r2SCAN meta-GGA predicts that Co4Fe3Mn (P4/mmm) has a mean interband ε2 from 800 to 2500 nm of 19.
r2SCAN+U gives RbScPuCl6 (P-31c) an energy above hull of 24 meV/atom and a density of 3.24 g/cm³.